Computed values

When O substituting for C in 4H-SiC (4H polytype, charge state +1, point group Cs) is calculated with HSE06 at r²SCAN's lattice, the ⟨d(O–Si)⟩ over 3 Si neighbors of the defect O is 1.849 angstrom.